Task: estimate the GGA-PBEsol result for ScAgSe2 [P-3m1, no. 164].
Answer: bulk modulus B 76 GPa

Task: estimate the MS-PBEl result for PtZn2Cu [Cmmm, no. 65].
Answer: density of electronic states g(E) within roughly 0.2 eV on either side of the Fermi level 0.280 states/eV per atom and ⟨vF⟩ 8.582 10⁵ m/s

Q: What does PBEsol+D3(BJ) give for Ag5H4F [R-3m, no. 166] (remark: doubtful: the gap is so narrow that the bands may be crossed or inverted)?
A: The calculated band gap Eg is 0.05 eV.

Task: estimate the HSE result for ZnTe (zinc telluride) [F-43m, no. 216] (+2.25% biaxial strain in the (111) plane).
Answer: calculated minimum direct band gap 1.928 eV
In experiments on unstrained ZnTe (zincblende, F-43m), the band gap is 2.3 eV.

Q: What does r²SCAN give for ordered In0.4Ga0.4Al0.2As [I-4m2, no. 119]?
A: The calculated band gap Eg is 0.75 eV.

Task: estimate the G0W0+BSE result for RbK2Br3 [P-3m1, no. 164].
Answer: EB of the lowest-lying direct exciton 0.927 eV, optical gap (lowest bright exciton) 6.493 eV and n at 589 nm including e–h interaction 1.631

Task: estimate the LDA result for CdSiBi2 [I-42d].
Answer: lowest zone-center optical phonon frequency (negative if imaginary) 18.53 1/cm

Q: What does PET-OMAD-S (machine-learned potential) give for MgAg2Cu [I4/mmm, no. 139] (+2.4% biaxial strain in the (110) plane, other dimensions held)?
A: The lowest zone-center optical phonon frequency (negative if imaginary) is 79.81 1/cm.

Task: estimate the GGA-PBEsol result for InBSb2 [P-4m2, no. 115] (+0.8% uniaxial strain along [001]).
Answer: out-of-plane (c-axis) ρλ product 96.39 10⁻¹⁶ Ω m², elastic strain energy 0.397 meV/atom and uniaxial tensile stress (negative in compression) 0.601 GPa

Task: estimate the r²SCAN result for NiAs-type titanium monosulfide (-3.6% uniaxial strain along [1-100]) (remark: without LO-TO splitting).
Answer: highest phonon wavenumber at q = 0 (without LO–TO splitting) 350 1/cm

Task: estimate the HSE result for Ba3CoN2O [P4/mmm, no. 123].
Answer: cell volume per atom 21.8 Å^3/atom

Task: estimate the r²SCAN result for NbAuLi [Cmme, no. 67] (at 12 GPa) (remark: without LO-TO splitting).
Answer: highest phonon wavenumber at q = 0 (without LO–TO splitting) 499 1/cm